Simulation summary

- Fr2K4Co2O5 [P42/mnm]: r²SCAN+rVV10 E_form -1.37 eV/atom
- hafnium nickel silicide (Hf3Ni2Si3) [Cmcm, orthorhombic]: r2SCAN E_form -0.90 eV/atom